Simulation summary

According to HSE06 hybrid DFT, Li2Sr8O(O2)8 (#139) has a calculated direct gap Eg^dir of 4.94 eV and a calculated Eg (with SOC) of 4.93 eV.